First-principles data

polar orthorhombic (Pca21) ZrO2 with Gd on 6.25% of the cation sites and Nb on 6.25% of the cation sites, stress-free, one quasi-random Zr28Gd2Nb2O64 cell by r2SCAN+rVV10 → mean Born dynamical charge of Gd 4.09 e, mean Born dynamical charge of Zr 5.40 e, mean Born dynamical charge of Nb 6.27 e, mean Born dynamical charge of O -2.68 e
diamond cubic silicon, In_Si-B_Si associate, charge -1, spin 1/2, about C3v symmetry, nucleus: Si with 3 Si at 2.32 to 2.35 Å and 1 In at 2.56 Å, 4.19 Å from the atom with the most spin, mean of 3 alike by r2SCAN on HSE06 geometries → spin density integrated over the atom's Voronoi cell 0.021 electrons
elementary step acac* → CH3C(O)CHC(CH2)O* + H* on the (0001) surface of cobalt, acac: acetylacetonate by RPBE//rev-vdW-DF2 → activation energy (E_a) relative to the adsorbed reactant state 1.02 eV
the gas-phase reaction CH3CH(CH3)NCHCHNH → CH3CHNCHCHNH + CH3 by a collision-limit estimate on PBE0-D3(BJ) with Lindemann falloff (remark: not checked against measurements) → log10 of the upper limit to the rate constant in s⁻¹ at 300 °C in 100 Pa of N2 -6.3
iridium in Fm-3m, free-standing (100) slab, 0.77 nm thick,, 4-atomic-layer slab, ordered O adsorption on the top side at a coverage of 6.7 × 10¹⁴ atoms/cm², conduction along [001] at 300 K by PBEsol on rescaled r2SCAN geometries (remark: not checked against measurements) → ballistic Landauer conductance per unit width at μ − E_F = -0.2 eV 15.4 G₀/nm, ballistic Landauer conductance per unit width at μ − E_F = -0.1 eV 15.1 G₀/nm, ballistic Landauer conductance per unit width at μ − E_F = +0.1 eV 14.0 G₀/nm, ballistic Landauer conductance per unit width at μ − E_F = +0.2 eV 13.8 G₀/nm
polar orthorhombic Hf0.5Zr0.5O2 (space group Pca2₁), in-plane cell vectors of the polar phase's (001) plane scaled by +1% biaxial strain, own orientation of lowest energy, one special quasi-random Hf16Zr16O64 cell by DFT (PBEsol) (remark: not checked against measurements) → minimum pseudocubic lattice parameter 5.006 Å, second-longest pseudocubic lattice parameter 5.085 Å, length of the longest pseudocubic cell edge 5.295 Å
Sb-doped monoclinic ZrO2 (P21/c) with Sb on 12.5% of cation sites and charge-compensating vacancies on 3.12% of O sites, fully relaxed Zr28Sb4O62 supercell, one special quasi-random structure by r2SCAN+rVV10 → effective coordination number (ECN) of Sb 4.2, mean interatomic distance from Sb to its bonded neighbors 2.096 Å, effective coordination number (ECN) of Zr 6.5, mean interatomic distance from Zr to its bonded neighbors 2.134 Å, effective coordination number (ECN) of O 3.3, mean interatomic distance from O to its bonded neighbors 2.135 Å
the aqueous cleavage of the Si-O bond of Si(OH)2-O in the ring Si(OH)2O(Si(OH)2O)2 (a cluster model of strained SiO2) by F⁻, 3 further explicit waters, etchant at 1 mol/L, associative path by ωB97M-V/C-PCM//B3LYP-D4 (remark: this method missed its lab check; the change with temperature is unreliable) → log10 of the reaction rate per bond in 1/s from the Eyring equation at 80 °C with 1 M etchant 5.5
β-gallium(III) oxide in C2/m, Be_Ga center, 4i Wyckoff site, 4 O neighbours, mean distance 1.85 Å by DD-RSH-CAM (remark: this method missed its lab check on levels) → zero-phonon line energy E_ZPL for capture of an electron by the defect with charge 0 3.12 eV, structural relaxation energy after a defect of charge 0 captures an electron 1.74 eV, average phonon energy ⟨ħω⟩ for electron trapping at a defect of charge 0 58 meV, lower bound on the electron–phonon coupling strength (Huang–Rhys S) for electron capture at defect charge 0 29.9, classical nonradiative multiphonon (NMP) barrier for electron capture in charge state 0 0.27 eV, peak emission energy E_em for electron capture at charge 0 (if radiative) 1.38 eV
NaPd3O4 in Pm-3n, r2SCAN structure by r2SCAN+SOC → ballistic-limit conductance per cross-sectional area, current crossing the (001) plane 0.317 ×10¹⁵ S/m², ballistic-limit conductance per cross-sectional area, current crossing the (110) plane 0.346 ×10¹⁵ S/m², ballistic-limit conductance per cross-sectional area, current crossing the (111) plane 0.365 ×10¹⁵ S/m²
thermally driven ALD of NiSi2 on (111)-oriented, Si-terminated NiSi2 with [Ni(acac)2] pulsed first, SiCl4 second and H2 third, doses: 10 Pa for 2 s then 100 Pa for 10 s then 100 Pa for 10 s, with 5 s purges, acac: acetylacetonate by a mean-field microkinetic model on optB88-vdW//rev-vdW-DF2 (worse than guessing on published processes) (remark: this model missed its lab check; the model has no sink for the precursor's carbon, so any that stays limits growth; some by-products' volatility is assumed; saturation is unsure, as dense layers rebuild the surface; no growth of NiSi2, with solid SiO2 favoured; that may be false, as this functional puts deposition too far uphill; not yet steady) → net Ni GPC at 100 °C 0.016 atoms/nm², net Si GPC at 100 °C 0.00 atoms/nm², net Ni GPC at 200 °C 0.00 atoms/nm², net Si GPC at 200 °C 0.00 atoms/nm²
Si-O bond breaking by HF(aq) in SiO2 modeled as a Si(OH)3-OSiH3 cluster, no further explicit waters, etchant at 1 mol/L, associative path by ωB97M-V/SMD//B3LYP-D4 (remark: this method missed its lab check) → electronic energy of the pre-reaction complex with respect to the separated reactants -27.8 kJ mol⁻¹, electronic energy of TS1 (Si–F bond formation and H transfer) relative to the separated reactants 51.0 kJ mol⁻¹, electronic energy of the adduct intermediate relative to the separated reactants -45.1 kJ mol⁻¹, ΔE(TS2, Si–O cleavage + H transfer) vs. separated reactants 51.9 kJ mol⁻¹, electronic energy of the post-reactive complex measured from the reactants at infinite separation -43.9 kJ mol⁻¹